With RPBE//rev-vdW-DF2, we obtain for Al(C2H5)2(acac) adsorbed on Al-terminated θ-CuAl2(001) (acac: acetylacetonate) (remark: the same calculation in rev-vdW-DF2 missed its lab check) an E_ads (negative if bound) of -0.19 eV and a ΔE_f [Al(s), CH4(g), H2O(g), H2(g) reference] of 7.53 eV.

Calculations on hexamethyldisiloxane adsorbed on bare Cu(111) (molecularly adsorbed at 0.67 per nm²) with rev-vdW-DF2 (remark: the same calculation in r2SCAN+rVV10 missed its lab check) yield an adsorption energy E_ads (negative = exothermic) of -0.57 eV.

With RPBE-D3//r2SCAN+rVV10, we obtain for tBuCOOH adsorbed on dried amorphous SiO2, with strained, exposed Si and 1.4 free OH per nm² (molecularly adsorbed at 0.69 per nm²) (remark: the same calculation in r2SCAN+rVV10 missed its lab check; one small patch, and a learned potential made the glass; the surface is metastable, as it has a lower form; at best metastable, as a reacted form is lower in r2SCAN+rVV10) an adsorption energy E_ads (negative = exothermic) of -1.41 eV.

Calculations on SiH3F adsorbed on Mo(111) with rev-vdW-DF2 (remark: this method missed its lab check; some starts fell apart, so it may be short-lived) yield an E_ads (negative if bound) of -1.48 eV and a ΔE_f (vs. HF(g), SiH4(g), H2(g)) of -2.58 eV.

With ωB97M-V//r2SCAN+rVV10, we obtain for pyridine adsorbed on hydroxylated monoclinic HfO2(001), with 7.6 bridging OH per nm² (molecularly adsorbed at 0.95 per nm²) (remark: not checked against measurements) an adsorption energy E_ads (negative = exothermic) of -1.14 eV.

With rev-vdW-DF2, we obtain for Si(nPr)Cl3 adsorbed on TiN(111), with a full layer of O in the places of the next N (molecularly adsorbed at 1.08 per nm²) (remark: not checked against measurements; an idealized termination) an adsorption energy E_ads (negative = exothermic) of -0.51 eV.

Calculations on adsorption system of H2O2 on hydroxylated TiO2(001) (anatase), 4.7 terminal OH nm^-2 (molecularly adsorbed at 0.78 per nm²) with HSE06-D3//r2SCAN+rVV10 (remark: not checked against measurements; the real surface's reconstruction is left out) yield an adsorption energy E_ads (negative = exothermic) of -0.64 eV.

With rev-vdW-DF2//r2SCAN+rVV10, we obtain for InMe3 adsorbed on bare hexagonal La2O3(0001) (molecularly adsorbed at 0.83 per nm²) (remark: not checked against measurements) an adsorption energy E_ads (negative = exothermic) of -1.36 eV.

With optB88-vdW//rev-vdW-DF2, we obtain for adsorbed Al(N(CH3)2)(C2H5)2 on the mixed Al–Sc-terminated (111) facet of Al3Sc (remark: the same calculation in rev-vdW-DF2 missed its lab check) an E_ads (negative if bound) of -1.94 eV and a ΔE_f [Al(s), CH4(g), NH3(g), H2(g) reference] of 2.27 eV.

With HSE06-D3//r2SCAN+rVV10, we obtain for WCl5 on β-Si3N4(0001) with surface coverages of 6.0 OH/nm² and 6.0 NH/nm² (molecularly adsorbed at 0.67 per nm²) (remark: not checked against measurements; the surface is metastable, as it has a lower form; a bond of the surface opens) an adsorption energy E_ads (negative = exothermic) of -1.86 eV.

With RPBE//rev-vdW-DF2, we obtain for the C2H2/Ru(10-11) adsorption system (remark: the same calculation in rev-vdW-DF2 missed its lab check) an E_ads (negative if bound) of -2.61 eV and a formation energy relative to CH4(g) and H2(g) of 1.92 eV.

With ωB97M-V//r2SCAN+rVV10, we obtain for HF adsorbed on diamond(100)-(2×1), with one H on each dimer atom (coverage 0.99 per nm², intact) (remark: not checked against measurements) an adsorption energy E_ads (negative = exothermic) of -0.11 eV.

With rev-vdW-DF2//r2SCAN+rVV10, we obtain for NiCp2 adsorbed on Si(100)-(2×1), with one Cl on each dimer atom (molecularly adsorbed at 0.85 per nm²) (remark: not checked against measurements; the gap nearly closes, so it's sensitive to the cell and method) an adsorption energy E_ads (negative = exothermic) of -0.57 eV.

With optB88-vdW//rev-vdW-DF2, we obtain for Co(Me-amd)2 adsorbed on Al/Co-terminated CoAl(110) (Me-amd: N,N'-dimethylacetamidinate) (remark: the same calculation in rev-vdW-DF2 missed its lab check) an E_ads (negative if bound) of -3.60 eV and a ΔE_f [Co(s), CH4(g), NH3(g), H2(g) reference] of 6.76 eV.

Calculations on SiH4 on a fluorinated β-Ga2O3(010) slab with 2.9 terminal and 8.7 bridging F per square nanometre (molecularly adsorbed at 0.73 per nm²) with RPA+rSE@PBEsol//r2SCAN+rVV10 (remark: not checked against measurements; the surface is metastable, as it has a lower form) yield an adsorption energy E_ads (negative = exothermic) of -0.56 eV.

With rev-vdW-DF2//r2SCAN+rVV10, we obtain for AlCl3/α-Al2O3(0001), hydroxylated (terminal OH: 5.1 nm⁻², bridging OH: 5.1 nm⁻²) (molecularly adsorbed at 0.73 per nm²) (remark: not checked against measurements; counts from the monomer, though the vapour can be largely dimers; a bond of the surface opens) an adsorption energy E_ads (negative = exothermic) of -2.37 eV.